Calculated properties

| Crystal | Space group | Method | Result | measured |
|---|---|---|---|---|
| o′-P2O5 | Pnma | DFT-HSE06 | computed bandgap energy 7.2 eV | P2O5 (amorphous): optical gap = 8.6 eV (UV absorption edge) |
| Cu₃FeGaO₉Rh₃ | #156 | r2SCAN+U | maximum local magnetic moment 4.02 μ_B; FM stabilisation energy against the most favourable competing order -13 meV per magnetic atom | - |